DFT results

- molybdenum: DFT (PBE) cell parameter a 3.158 Å, volumetric mass density 10.12 g/cm³, mean nearest-neighbor separation 2.735 Å, minimum first-shell distance around Mo 2.735 Å, d_max from Mo to its first coordination shell 2.735 Å [observed: a = 3.147 Å (bcc, 293 K), density = 10.2 g/cm³ (cubic)]
- ordered NbAs0.5P0.5 (#7), +3% biaxial strain in the (001) plane: DFT (PBEsol) cell parameter a 4.926 Å, b-axis length 9.842 Å, lattice constant c 6.089 Å, volumetric mass density 7.180 g/cm³, mean nearest-neighbor separation 2.557 Å, minimum first-shell distance around As 2.582 Å
- HfMoO5 (#6), -1.5% biaxial strain in the (001) plane: DFT (PBE) cell parameter a 3.916 Å, b-axis length 3.737 Å, lattice constant c 6.614 Å, volumetric mass density 6.147 g/cm³, mean nearest-neighbor separation 1.885 Å, minimum first-shell distance around Hf 1.967 Å
- Ti2CN (Pmm2), +1.2% biaxial strain in the (100) plane: DFT (PBE) cell parameter a 2.678 Å, b-axis length 3.013 Å, lattice constant c 5.215 Å, volumetric mass density 4.804 g/cm³, mean nearest-neighbor separation 2.191 Å, minimum first-shell distance around N 2.187 Å
- SnSiO4 (I41md), +1% uniaxial strain along [001]: DFT (PBE) cell parameter a 6.440 Å, lattice constant c 6.004 Å, volumetric mass density 5.623 g/cm³, mean nearest-neighbor separation 1.829 Å, minimum first-shell distance around Sn 2.032 Å, d_max from Sn to its first coordination shell 2.078 Å
- Li4GeCO6 (#5), at 4 GPa: DFT (r2SCAN) cell parameter a 9.331 Å, b-axis length 5.266 Å, lattice constant c 5.475 Å, volumetric mass density 3.132 g/cm³, mean nearest-neighbor separation 1.627 Å, minimum first-shell distance around O 1.266 Å
- Sr2RuO2S2 (#44), -1% biaxial strain in the (001) plane: DFT (r2SCAN) cell parameter a 3.810 Å, b-axis length 4.544 Å, lattice constant c 14.60 Å, volumetric mass density 4.894 g/cm³, mean nearest-neighbor separation 2.307 Å, minimum first-shell distance around S 2.342 Å
- SnGe2SiO8 (#12), +0.5% uniaxial strain along [001]: DFT (PBEsol) cell parameter a 8.773 Å, b-axis length 5.864 Å, lattice constant c 4.506 Å, volumetric mass density 6.019 g/cm³, mean nearest-neighbor separation 1.846 Å, minimum first-shell distance around O 1.776 Å